With r2SCAN+rVV10, we obtain for K3NaU2S6 (C2/m, #12) a mean Bader basin volume (K) of 21.0 Å³, a mean Bader basin volume (Na) of 9.5 Å³, a mean Bader basin volume (U) of 19.8 Å³ and a mean Bader basin volume (S) of 33.6 Å³.